Calculated properties

At the r²SCAN+rVV10 level, TlNa2SbCl6 [R3] shows a ∂Eg/∂p of 67.8 meV/GPa, a calculated change in band gap per unit volumetric strain of -1.37 eV, a calculated direct band gap deformation potential ∂Eg,dir/∂ln V of -1.56 eV and a modulus of hydrostatic compression of 20.1 GPa. According to r2SCAN meta-GGA, Gd(SeO3)Cl [Pnma] has a ∂Eg/∂p of 36.4 meV/GPa, a calculated change in band gap per unit volumetric strain of -1.14 eV, a calculated direct band gap deformation potential ∂Eg,dir/∂ln V of -1.11 eV, a log-log slope of magnetic moment versus volume of 0.01 and a modulus of hydrostatic compression of 31.2 GPa. According to r²SCAN+rVV10, C6H4BF3N2Se [P-1] has a ∂Eg/∂p of -102 meV/GPa, a calculated change in band gap per unit volumetric strain of 1.44 eV, a calculated direct band gap deformation potential ∂Eg,dir/∂ln V of 1.14 eV and a modulus of hydrostatic compression of 14.1 GPa. According to r²SCAN+rVV10, C20H18N2O6 [P-1] has a ∂Eg/∂p of -60.0 meV/GPa, a calculated change in band gap per unit volumetric strain of 0.79 eV, a calculated direct band gap deformation potential ∂Eg,dir/∂ln V of 0.33 eV and a modulus of hydrostatic compression of 13.2 GPa. According to r2SCAN meta-GGA, magnesium zirconium oxide (Mg2Zr5O12) [P-1] has a ∂Eg/∂p of 7.8 meV/GPa, a calculated change in band gap per unit volumetric strain of -1.43 eV, a calculated direct band gap deformation potential ∂Eg,dir/∂ln V of -1.61 eV and a modulus of hydrostatic compression of 184 GPa. At the r²SCAN+U level, V5Nd4Si4O22 [P-1] (remark: 4f levels left out; 4f moments left out) shows a ∂Eg/∂p of -15.0 meV/GPa, a calculated change in band gap per unit volumetric strain of 2.50 eV, a calculated direct band gap deformation potential ∂Eg,dir/∂ln V of 1.53 eV, a log-log slope of magnetic moment versus volume of 0.09 and a modulus of hydrostatic compression of 166 GPa. At the r²SCAN+rVV10 level, C8H6Br2Cl2CuN4 [P21/c] shows a ∂Eg/∂p of -73.5 meV/GPa, a calculated change in band gap per unit volumetric strain of 1.04 eV, a calculated direct band gap deformation potential ∂Eg,dir/∂ln V of 1.19 eV, a log-log slope of magnetic moment versus volume of 0.11 and a modulus of hydrostatic compression of 14.1 GPa. According to r²SCAN+rVV10, thallium dysprosium telluride (TlDyTe2) [R-3m] (remark: 4f levels left out) has a ∂Eg/∂p of -151 meV/GPa, a calculated change in band gap per unit volumetric strain of 5.53 eV, a calculated direct band gap deformation potential ∂Eg,dir/∂ln V of 3.82 eV and a modulus of hydrostatic compression of 36.6 GPa. According to r2SCAN meta-GGA, NaAuS2O8 [P21/c] has a ∂Eg/∂p of -11.8 meV/GPa, a calculated change in band gap per unit volumetric strain of 0.29 eV, a calculated direct band gap deformation potential ∂Eg,dir/∂ln V of 0.20 eV and a modulus of hydrostatic compression of 24.3 GPa. According to r²SCAN+rVV10, RbSbS2 [P-1] has a ∂Eg/∂p of -51.9 meV/GPa, a calculated change in band gap per unit volumetric strain of 1.09 eV, a calculated direct band gap deformation potential ∂Eg,dir/∂ln V of 0.16 eV and a modulus of hydrostatic compression of 21.0 GPa. According to r²SCAN+rVV10, lanthanum silver gallium selenide (La2AgGaSe5) [Cmc21] has a ∂Eg/∂p of -22.8 meV/GPa, a calculated change in band gap per unit volumetric strain of 1.37 eV, a calculated direct band gap deformation potential ∂Eg,dir/∂ln V of 1.04 eV and a modulus of hydrostatic compression of 59.8 GPa. According to r2SCAN meta-GGA, Na3Nd(BO3)2 [P21/c] (remark: 4f levels left out) has a ∂Eg/∂p of 83.5 meV/GPa, a calculated change in band gap per unit volumetric strain of -5.52 eV, a calculated direct band gap deformation potential ∂Eg,dir/∂ln V of -5.52 eV and a modulus of hydrostatic compression of 66.1 GPa. According to r²SCAN+rVV10, barium strontium hafnium sulfide (BaSrHfS4) [I4mm] has a ∂Eg/∂p of -31.1 meV/GPa, a calculated change in band gap per unit volumetric strain of 2.04 eV, a calculated direct band gap deformation potential ∂Eg,dir/∂ln V of 2.51 eV and a modulus of hydrostatic compression of 65.4 GPa. According to r²SCAN+rVV10, SiAsS3 [C2/m] has a ∂Eg/∂p of 60.6 meV/GPa, a calculated change in band gap per unit volumetric strain of -1.06 eV, a calculated direct band gap deformation potential ∂Eg,dir/∂ln V of -0.94 eV and a modulus of hydrostatic compression of 17.5 GPa. At the r²SCAN+U level, Ca2FeSbO6 [I4/m] shows a ∂Eg/∂p of 0.4 meV/GPa, a calculated change in band gap per unit volumetric strain of -0.07 eV, a calculated direct band gap deformation potential ∂Eg,dir/∂ln V of -1.43 eV, a log-log slope of magnetic moment versus volume of 0.00 and a modulus of hydrostatic compression of 169 GPa. According to r²SCAN+rVV10, Rb3Cu3As2 [R-3m] has a ∂Eg/∂p of 9.0 meV/GPa, a calculated change in band gap per unit volumetric strain of -0.24 eV, a calculated direct band gap deformation potential ∂Eg,dir/∂ln V of -0.24 eV and a modulus of hydrostatic compression of 26.8 GPa.